Formula & System & Theory & Remark & Substrate workfunction (WF) before SAM deposition [eV] \\
\hline
bare Cu(100) & ordered monolayer of the phosphonic acid C6H7O3P (R-PO(OH)2 → RPO3H* + ½ H2, R = phenyl), 3.94 molecules per nm², 2 per cell & optB88-vdW on rev-vdW-DF2 geometries & not checked against measurements; noisy by about 0.05 eV & 4.84 \\